DFT results

crystal & space group & measured & method & remark & result \\
\hline
Cs2CuF6 & I4/mmm & - & HSE06 & - & calculated direct band gap 2.27 eV; crystallographic density D_x 3.95 g/cm^3 \\
FLuS & #166 & FLuS (hexagonal β, P63/mmc): density = 6.73 g/cm³ (X-ray density) & HSE06 & - & calculated direct band gap 4.35 eV; crystallographic density D_x 6.74 g/cm^3; energy relative to competing phases 15 meV/atom \\
NiMnF4 & I41md & - & r2SCAN & - & calculated direct band gap 2.12 eV \\
AcCuCl₄ (actinium copper chloride) & #125 & - & HSE06 & - & calculated direct band gap 4.43 eV \\
CaLa2ZrO6 & R3 & - & HSE06 & - & calculated direct band gap 5.83 eV \\
CaBeS₂ (calcium beryllium sulfide) & #122 & - & r2SCANh & - & calculated direct band gap 3.97 eV; crystallographic density D_x 2.49 g/cm^3; energy relative to competing phases 197 meV/atom \\
TlCdZrF7 & Cmcm & - & r2SCAN0 & - & calculated direct band gap 7.48 eV; calculated E_g (with SOC) 7.22 eV; crystallographic density D_x 5.63 g/cm^3; energy relative to competing phases 0 meV/atom \\
Rb₂LiAlF₆ (rubidium lithium aluminum fluoride) & #225 & - & HSE06 & - & calculated direct band gap 9.74 eV; crystallographic density D_x 3.92 g/cm^3; energy relative to competing phases 25 meV/atom \\
BrF₂Na & #119 & - & PBE & - & calculated direct band gap 2.49 eV \\
Na₄Se₄Si & #114 & - & HSE06 & - & calculated direct band gap 3.04 eV \\
Li₂HfF₆ (lithium hafnium fluoride) & #162 & - & PBE & - & calculated direct band gap 7.62 eV \\
TmN (thulium nitride) & #225 & - & HSE06 & 4f levels left out & calculated direct band gap 1.52 eV \\
NaZn2InSe4 & R-3m & - & HSE06 & - & calculated direct band gap 2.20 eV \\
CuTcF₆ (copper technetium fluoride) & #2 & - & r2SCAN & - & calculated direct band gap 0.90 eV \\
RbCaHfF7 & Cmcm & - & HSE06 & - & calculated direct band gap 8.98 eV \\
KBaVS₄ (potassium barium vanadium sulfide) & #11 & - & PBE & - & calculated direct band gap 1.55 eV \\